formula & symmetry & system & method & remark & result \\
\hline
Ti2ZrHf3N6 & Pm, monoclinic & -1.5% biaxial strain in the (001) plane & GGA-PBE & - & a-axis length 5.390 Å; lattice parameter b 3.110 Å; unit-cell parameter c 7.824 Å; crystal density 10.21 g/cm^3; ⟨dNN⟩ 2.188 Å; shortest Ti–neighbor distance in the first coordination shell 2.164 Å \\
Zn2NCl & P3m1, trigonal & - & PBE+D3(BJ) & doubtful: the k-mesh, or the interpolation on it, may be too coarse; without LO-TO splitting & highest-frequency Γ mode without LO–TO splitting 585 cm-1 \\
CuCoSi2 & Pmn21, orthorhombic & -2.25% biaxial strain in the (100) plane, other dimensions held & GGA-PBEsol & - & average DOS within approximately ±0.2 eV of the Fermi level 0.344 states/eV per atom \\
tetragonal HfO2 & - & -1.5% biaxial strain in the (110) plane & GGA-PBE & - & (110) out-of-plane strain 0.587 % \\